a slab model of the orthorhombic Pca21 ZrO2 (101) surface (free-standing, 8 cation layers) (polar axis c, with 1 H2O taken up on each face per 37 Å² cell) was studied in r²SCAN+rVV10 (remark: not checked against measurements; it may have no barrier to the lower form; sensitive to the arrangement of H; only metastable), where its ΔE_vac (P+ surface minus P− surface) equals -1.61 eV.
a free-standing (001) film of 6 cation layers cut from polar orthorhombic (Pca21) HfO2 (polar axis c, with 4 H2O taken up on each face per 26 Å² cell, faces named by its polarization as cut) was studied in PBEsol on r²SCAN+rVV10 geometries (remark: not checked against measurements; the film left that phase as it relaxed, and what it became depends on the search; some molecules are loosely bound and turn easily; sensitive to the arrangement of H), where its ΔE_vac (P+ surface minus P− surface) equals -1.55 eV.